DFT results

Q: What does DFT (r2SCAN) give for the (10-10) surface of hexagonal Sc6FeSb2 (P-62m, hexagonal)?
A: The adsorption energy of the undissociated CH4 molecule with the r²SCAN meta-GGA is -0.17 eV.

Q: What does DFT (r2SCAN) give for the (301) surface of tetragonal Cu8Sn (I4/mmm, tetragonal)?
A: The adsorption energy of the undissociated CH4 molecule with the r²SCAN meta-GGA is -0.06 eV.

Q: What does DFT (r2SCAN) give for the (0001) surface of hexagonal Sr5In2Al3Sn (P-6m2, hexagonal)?
A: The adsorption energy of the undissociated CH4 molecule with the r²SCAN meta-GGA is -0.15 eV.

Q: What does DFT (r2SCAN) give for the (110) surface of Heusler Ni2NbGa (Fm-3m)?
A: The adsorption energy of the undissociated CH4 molecule with the r²SCAN meta-GGA is -0.30 eV.